First-principles data

FrK4Br5 [Immm], +1.2% uniaxial strain along [010] by PET-MAD-S 1.6+D3(BJ) (machine-learned potential) => cell volume per atom 39.0 Å3/atom
In5GaAl2O12 [P1], +1% biaxial strain in the (100) plane by PET-OMAD-S (machine-learned potential) => cell volume per atom 11.6 Å3/atom
Sb3O4I [P4/mmm] by OFR2 => cell volume per atom 17.3 Å3/atom
Mg5ZnO6 [P31m] by GGA-PBEsol => cell volume per atom 11.9 Å3/atom